First-principles data

* Pt5InP [P4/mmm], -1.5% biaxial strain in the (001) plane: MACE-MPA-0 (machine-learned potential) V/N 15.8 Å^3/atom